AuMoN [P-31m]
functional: DFT-r2SCAN
crystallographic density D_x: 13.08 g/cm3
ΔE vs. competing phases: 107 meV atom⁻¹
cohesive energy (E_coh): 4.87 eV per atom
total density of states (TDOS) at E_F: 0.25 per eV per atom

Ti2VO6 [P42/mnm]
functional: r2SCAN+U
net magnetic moment μ: 0.00 Bohr magnetons per atom